crystal, space group, case, functional, result, measured
MgZnO2, P-6m2, -2% biaxial strain in the (0001) plane, PBEsol, cell parameter a 3.406 angstrom; lattice constant c 4.363 angstrom; ρ 4.611 g/cm³; average nearest-neighbour interatomic distance 1.966 angstrom; shortest O–X distance (X in the first shell) 1.966 angstrom; longest O–X distance (X = first-shell neighbor) 2.182 angstrom, -
w-boron nitride, P6_3mc, -, PBE0, calculated E_gap 7.3 eV, "BN (phase not stated): band gap 6.4 eV (300 K, indirect)"
rhombohedral antimony, R-3m, +2% biaxial strain in the (10-10) plane, PBE, "strain energy per atom 4.615 meV per atom; average in-plane normal stress (+ tensile, − compressive) 1.098 GPa", -
Al3P2N, Imm2, -, PBEsol, calculated E_gap 0.2 eV, -
fcc silver, -, -, PBEsol, cell parameter a 4.053 angstrom; ρ 10.76 g/cm³; average nearest-neighbour interatomic distance 2.866 angstrom; shortest Ag–X distance (X in the first shell) 2.866 angstrom; longest Ag–X distance (X = first-shell neighbor) 2.866 angstrom, "a = 4.09 Å (fcc, 300 K, derived from recommended density), density 10.5 g/cm³ (cubic close-packed)"
RbW, Pm-3m, -, PBE, average volume per atom 27 Å³ per atom, -
zinc-blende indium antimonide, -, -, PET-OMAD-S (machine-learned potential), empirically predicted hardness HV 3.538 GPa; longitudinal wave velocity of the polycrystalline aggregate 3.751 km/s; polycrystalline shear wave velocity 2.031 km/s; Debye temperature derived from elastic moduli 207.1 K, "Vickers hardness 220 kgf/mm² (sphalerite, square pyramid, H50), longitudinal speed of sound 3.66 km/s (298 K), transverse speed of sound 1.91 km/s (293 K), Debye temperature 208 K (from elastic constants)"
TiAl (titanium aluminide), I4_1/amd, -, RPBE, average volume per atom 17 Å³ per atom, -
B2NP, Amm2, "-4.5% uniaxial strain along [100], other dimensions held", r2SCAN+rVV10, strain energy per atom 37.04 meV per atom; tension-positive uniaxial stress -25.74 GPa, -
marcasite-type iron diphosphide, Pnnm, -, r²SCAN, average volume per atom 13 Å³ per atom, -
tetragonal LaC2, I4/mmm, "+2.4% biaxial strain in the (001) plane, other dimensions held", PBEsol, "density of states within about 0.2 eV of the Fermi energy 0.350 states/eV per atom; mean Fermi speed 7.130 10⁵ m/s; polarization-averaged intraband plasma energy 5.611 eV; Drude ħω_p (ab-plane component) 5.103 eV; ħω_p,c 6.510 eV; bulk resistivity × MFP, directional mean 12.49 10⁻¹⁶ Ω m²", -
wurtzite BeTe, P63mc, -, r²SCAN, average volume per atom 23 Å³ per atom, -